gas-phase protolysis MoO2(acac)2 + N2H4 → MoO2(NH2NH)(acac) + Hacac, Hacac: acetylacetone (enol), acac: acetylacetonate | PW6B95-D3(BJ)//ωB97X-D3(BJ) (remark: the same calculation in ωB97M-V missed its lab check on activation energies; the saddle lies below the separated products) | activation enthalpy ΔH‡ at 298 K for the singlet pathway from isolated reactants: 10.6 kJ mol⁻¹